DFT results

crystal & space group & case & theory & ⟨dNN⟩ [Å] & distance from barium to the closest atom in its first coordination shell [Å] & longest Ba bond length in the first coordination shell [Å] \\
\hline
BaIn2O4 & R-3m & +1.8% shear strain between [1-100] and [11-20] & HSE06+D3 & 2.109 & 2.630 & 2.630 \\